{"compound": "(CH3)3CNH ligand loss from Mo((CH3)3CNH)(NH3)* to give Mo(NH3)* and (CH3)3CNH* on the Mo/N-terminated β-Mo2N(001) surface", "method": "harmonic transition-state theory on RPBE//rev-vdW-DF2", "log₁₀ of the forward rate constant k_f (s⁻¹) at 200 °C": 5.8, "log₁₀ of the forward rate constant k_f (s⁻¹) at 300 °C": 7.2, "log₁₀ of the forward rate constant k_f (s⁻¹) at 400 °C": 8.1, "300 °C reverse rate constant per site at unit coverages, log10(k/s⁻¹)": 10.4}
{"compound": "4H-carborundum", "system": "H–H defect pair (H_i–H_i), charge-state-specific ground-state geometry", "method": "HSE06 hybrid DFT", "remark": "not checked against measurements", "change in defect formation energy at -1.5% volumetric strain under hydrostatic deformation, charge state 0 [meV]": 97, "change in defect formation energy at +1.5% volumetric strain under hydrostatic deformation, charge state 0 [meV]": -94, "change in defect formation energy at -2% biaxial strain in the (001) plane for charge state 0 [meV]": 263, "change in defect formation energy at +2% biaxial strain in the (001) plane for charge state 0 [meV]": -256, "strain-induced shift in formation energy for the lowest-energy defect orientation, uniaxial stress along [100], -1% strain, q = 0 [meV]": 50, "strain-induced shift in formation energy for the lowest-energy defect orientation, uniaxial stress along [100], +1% strain, q = 0 [meV]": -51}
{"compound": "gaseous TaOCl3", "system": "name: trichlorooxotantalum", "method": "ωB97X-D3(BJ)", "zero-point energy [eV]": 0.193, "harmonic wavenumber of the lowest-frequency vibration [cm-1]": 106, "highest harmonic vibrational frequency [cm-1]": 1053}
{"compound": "non-crystalline InGaZnO4", "system": "Zn atom (bonded to 4 O; 2.35 Å from the defect) at interstitial H (charge +1; as a hydroxyl; nearest metals Zn at 2.3 Å, Zn at 2.6 Å, Zn at 2.6 Å, Zn at 2.7 Å and Ga at 2.8 Å)", "method": "LAK on r2SCAN geometries", "remark": "such values missed their lab check; a learned potential made the glass", "zinc-67 quadrupolar coupling C_Q [MHz]": -17.8}
{"compound": "amorphous In-Zn mixed oxide with a molar In-to-Zn ratio of 5:1", "system": "Zn atom (bonded to 4 O; 2.11 Å from the defect) at interstitial H (charge -1; as a hydroxyl; nearest metals Zn at 2.1 Å, In at 2.5 Å, In at 2.5 Å, In at 2.6 Å and In at 3.2 Å)", "method": "LAK on r2SCAN geometries", "remark": "such values missed their lab check; a learned potential made the glass; it may ionize in a larger cell; metals trap two of the electrons, and in HSE06 such forms are almost never as stable as charge +1", "zinc-67 quadrupolar coupling C_Q [MHz]": 35.3}
{"compound": "gas-phase formation of Sn(NH2NH)Cl3 and HCl from SnCl4 and N2H4 by protonolysis", "method": "transition-state theory with Eckart tunneling on PBE0-D3(BJ)//ωB97X-D3(BJ)", "remark": "the same calculation in ωB97M-V missed its lab check on rates", "log10 of the bimolecular rate constant in cm³/(molecule·s) at 100 °C (high-pressure limit)": -19.9, "log10 of the bimolecular rate constant in cm³/(molecule·s) at 200 °C (high-pressure limit)": -18.6, "log10 of the bimolecular rate constant in cm³/(molecule·s) at 300 °C (high-pressure limit)": -17.7, "log10 of the bimolecular rate constant in cm³/(molecule·s) at 400 °C (high-pressure limit)": -17.1}
{"compound": "clean W(110) surface", "system": "reaction C6H9* + H2 → hexyne + H* at a full inhibitor layer of 3-hexyne (bound by hexyne → C6H9* + ½ H2; 3.4 per nm²), lateral cell area: 1.48 nm²", "method": "RPBE//r2SCAN+rVV10", "remark": "r2SCAN+rVV10 missed its lab check on layers' densities and losses; a barrierless path may exist; a higher saddle may lie on the way; the saddle may be that of another motion", "activation barrier relative to the adsorbed state [eV]": 0.84, "TS energy relative to separated reactants [eV]": 0.86}
{"compound": "cobalt (0001) surface with a quarter of its top-layer atoms replaced by magnesium", "method": "RPBE", "remark": "the added element's arrangement is assumed", "work function φ [eV]": 3.72}
{"compound": "SiCl2F_ads → SiClF_ads + Cl_ads step on the Ru/Si-terminated surface of CsCl-type RuSi(110)", "method": "r2SCAN+rVV10//rev-vdW-DF2", "remark": "not checked against measurements", "reaction energy for separately adsorbed reactants and products [eV]": 0.53}
{"compound": "hydroxylated (-111) surface of monoclinic HfO2 with 2.3 terminal and 2.3 bridging OH groups per nm²", "system": "O atom (in ClMoO2; bonded to Mo, and to Hf of the surface; one of 2 alike) of the adsorbed product of the step O-H* + MoO2Cl2 → O-MoO2Cl* + HCl, θ = 0.76 nm⁻²", "method": "r2SCAN on r2SCAN+rVV10 geometries", "remark": "the product may have lower forms", "Bader atomic charge q(O) in the electronic ground state [e]": -0.99, "Bader charge of O with the core hole (hole charge included) [e]": -0.65, "Bader electron gain ΔN of the adsorbate in response to core ionization (overestimates the transferred charge)": 0.37}
{"compound": "gas-phase reaction BCl3 + H2S → BCl2(SH) + HCl", "method": "ωB97M-V//PBE0-D3(BJ)", "remark": "not checked against measurements", "ΔH_rxn at 298 K [kJ mol⁻¹]": 8.3, "ΔG (298 K, 1 bar) [kJ mol⁻¹]": 8, "ΔG (500 K, 1 bar) [kJ mol⁻¹]": 7, "ΔG (700 K, 1 bar) [kJ mol⁻¹]": 6}
{"compound": "Cl-passivated Si(110)", "system": "reaction SiH2(g) + Cl* → SiH2Cl* (insertion in a surface bond) at a surface Si atom, 1.25 nm² slab cell", "method": "r2SCAN+rVV10", "remark": "not checked against measurements; includes the strain of a crowded layer", "E_a from the adsorbed state [eV]": 0.42, "barrier for the reverse reaction [eV]": 2.70}
{"compound": "gaseous PdO2", "system": "name: palladium dioxide", "method": "PBE0-D3(BJ)//ωB97X-D3(BJ)", "remark": "the singlet is spin-contaminated, so the true gap may differ much; a ground state's spin is unsure", "electronic energy difference (singlet minus triplet) [eV]": 0.09}
{"compound": "hafnium diphosphide (HfP2)", "space_group": "Pnma", "system": "structure optimized with r2SCAN, axes chosen so that c > a > b", "method": "HSE06 hybrid DFT", "(ρ₀λ)_a, constant mean free path [×10⁻¹⁶ Ω m²]": 46.4, "ρ₀λ product along b (constant mean free path approximation) [×10⁻¹⁶ Ω m²]": 67.5, "product of bulk resistivity and electron mean free path for current along c, with constant mean free path [×10⁻¹⁶ Ω m²]": 119, "resistivity-mean free path product ρλ in the constant-λ approximation (from the orientationally averaged conductivity) [×10⁻¹⁶ Ω m²]": 67.0}
{"compound": "the reaction N(CH3)2* + CH3OH* → HN(CH3)2* + CH3O* on Mo(321)", "method": "harmonic transition-state theory on r2SCAN+rVV10//rev-vdW-DF2", "remark": "the same calculation in rev-vdW-DF2 missed its lab check on barriers", "log10 of the forward rate constant in s⁻¹ at 200 °C, per site at unit coverages": 6.6, "log10 of the forward rate constant in s⁻¹ at 300 °C, per site at unit coverages": 7.7, "log10 of the forward rate constant in s⁻¹ at 400 °C, per site at unit coverages": 8.4, "300 °C reverse rate constant per site at unit coverages, log10(k/s⁻¹)": 3.2}
{"compound": "gas-phase reaction e + IrO2F2 → IrO2F + F⁺ + 2e", "method": "CCSD(T)//ωB97X-D3(BJ)", "remark": "not checked against measurements; some of this molecule's thresholds have a large triples correction", "thermochemical threshold at 0 K [eV]": 19.20}
{"compound": "gold (Au)", "space_group": "Fm-3m", "system": "substitutional F impurity", "method": "PBEsol + defect scattering theory", "residual resistivity per atomic percent in the dilute limit [μΩ cm per at.%]": 4.69}
{"compound": "gas-phase reaction cyclo[C(CH2CH3)(SiH3)CHCHCHCH] → cyclo[C(CHCH3)CHCHCHCH] + SiH4", "method": "CCSD(T)//PBE0-D3(BJ)", "remark": "the same calculation in ωB97M-V missed its lab check on main-group barriers", "ΔH‡(298 K), single step [kJ mol⁻¹]": 289.3}
{"compound": "one Al adatom on Al(111) with substitutional Co at x = 0.25 in the first atomic layer", "method": "transition-state theory on RPBE with PBEsol's prefactor", "remark": "not checked against measurements; the adatom is partly embedded, or the surface buckles under it; probably depends on the cell's size; the clean slab's structure differs between functionals; the added element's arrangement is assumed", "surface-diffusion hop rate per path, second-lowest-barrier direction, 25 °C [s⁻¹]": 7.6e-11, "surface-diffusion hop rate per path, second-lowest-barrier direction, 100 °C [s⁻¹]": 3.1e-06, "surface-diffusion hop rate per path, second-lowest-barrier direction, 250 °C [s⁻¹]": 0.56, "surface-diffusion hop rate per path, second-lowest-barrier direction, 400 °C [s⁻¹]": 460}
{"compound": "decomposition of adsorbed CHCCHC to adsorbed CCHC and adsorbed CH on the Ni(111) surface", "method": "rev-vdW-DF2", "length of the breaking C-C bond at the TS [Å]": 1.93, "magnitude of the imaginary vibrational wavenumber at the saddle point, slab kept rigid [cm-1]": 459, "net Bader charge of the adsorbate at the transition state [e]": -1.08, "ΔZPE‡ (forward) [eV]": -0.06}
{"compound": "clean Ru(0001) surface", "system": "reaction Hf(OtBu)4 → C16H35HfO4* + H* (by C-H scission; Hf(OtBu)4 = tetrakis(tert-butoxo)hafnium) at a full inhibitor layer of butanal (bound by butanal → C4H7O* + ½ H2; 3.8 per nm²), lateral cell area: 1.57 nm²", "method": "r2SCAN+rVV10", "remark": "the inhibitors move aside, over an unknown barrier", "transition-state C–H distance (reacting atoms) [Å]": 1.84, "transition-state H–Ru distance (reacting atoms) [Å]": 1.74, "transition-state C–Ru distance (reacting atoms) [Å]": 2.30}
{"compound": "oxygen vacancy in amorphous In–Ga–O (In:Ga = 2:1)", "system": "structure 8, 180 atoms per cell", "method": "HSE06 (relaxed in HSE06)", "remark": "a learned potential made the glass; not checked against measurements; the RPA puts such levels lower in energy", "E_CBM − ε(+2/0), each charge state in its own ground-state site [eV]": -0.59}
{"compound": "second transition state in the aqueous cleavage of the Si-C bond of Si(OH)3-CH2SiH3 (a cluster model of SiC or SiCO) by NH2O⁻", "system": "3 further explicit waters, etchant at 1 mol/L, associative path; at this point: Si-C breaks and H transfer", "method": "ωB97M-V/SMD//B3LYP-D4", "Wiberg bond index of the Si–C bond to the leaving group": 0.18, "IAO charge on the central Si atom [e]": 1.88, "charge of the departing C atom in the intrinsic atomic orbital basis [e]": -1.23}
{"compound": "the gas-phase dissociative ionization e⁻ + Rh(NMe2) → Rh + NMe2⁺ + 2 e⁻", "method": "PBE0-D3(BJ)//ωB97X-D3(BJ)", "remark": "not checked against measurements; a ground state's spin is unsure; an atom's spin-orbit lowering may be too small; the ion is taken intact, though it has a lower isomer", "thermochemical threshold at 0 K [eV]": 10.81}